DFT results

crystal	symmetry	system	theory	remark	result	experimental value
Si₅Ge₃	P-43m	Sb on the Si site (next to 4 Si), on 1 of 40 sublattice sites	PBE	-	cell length a 5.580 Å; average distance from the dopant site to its 4 nearest neighbors 2.593 Å; ΔV/V (per-atom volumes) 0.783 %	-
(100)-oriented RbO surface	Immm	d_slab = 8.3 Å	PBE	-	surface energy per unit area 0.39 J/m²	-
(11-20)-oriented InGaAlP₃ surface	P3m1	d_slab = 5.9 Å	PBE	-	electron affinity 4.89 eV	-
(100)-oriented RuB2-type osmium diboride surface	-	d_slab = 7.2 Å	PBE	-	average DOS within approximately ±0.2 eV of the Fermi level 0.316 states/eV per atom	-
Pd (palladium)	-	-	PBE	-	cell length a 3.942 Å; D_calc 11.54 g/cm^3; mean nearest-neighbour distance 2.787 Å; smallest interatomic separation 2.787 Å	a = 3.89 Å (fcc, 298 K), density = 12 g/cm³ (cubic, 293 K)
InSb (indium monoantimonide)	-	(110) surface plane, d_slab = 13.7 Å	WC	-	valence band maximum below the vacuum level 4.50 eV	ionisation energy = 4.77 eV (single crystal, (110) face, photoelectric threshold)
AuCuSn₂	Imm2	-	PET-OMat-S (machine-learned potential)	-	atomic volume 21.7 Å³ per atom	-
K₂TaNbO₆	P4/mmm	neutral K vacancy, supercell of 40 atoms	HSE06	doubtful	total magnetic moment per cell 1 μ_B	-
Mg₂ZrTiS₆	R3	-	RPBE	-	calculated largest energy gap near the Fermi level 1.124 eV; calculated HOMO-LUMO gap 1.124 eV	-
MoSiC₂	P6₃mc	Ta on the Mo site, 25% Ta-doped	PBE	-	cell length a 3.137 Å; c 11.17 Å; average distance from the dopant site to its 4 nearest neighbors 2.076 Å; ΔV/V (per-atom volumes) 1.442 %	-
Mg₃ZnO₄	Pm-3m	-	r²SCAN	-	maximum zone-centre phonon frequency ω_max of the modelled cell 535.1 cm-1; E_mix (ref. ZnO and MgO, both Fm-3m) -3.331 meV/atom	-
MgZnSe₂	P-4m2	-	PBE	-	ε(0) 9.0	-
GeSi₂	P1	-	PBE	-	calculated largest energy gap near the Fermi level 0.466 eV; calculated HOMO-LUMO gap 0.466 eV	-
LaYScAlO₆	R3	-	PBE	doubtful: the cell and its end members may not have kept one structure	E_mix (ref. La₂ScAlO₆ and Y₂ScAlO₆, both R-3) 4.535 meV/atom	-
(010)-oriented HfTiN₂ surface	Pmmn	d_slab = 8.7 Å	PBEsol	-	electron work function 2.45 eV	-
(010)-oriented Nb₃AsP₂ surface	Imm2	d_slab = 15.2 Å	PBE	-	electron work function 4.62 eV	-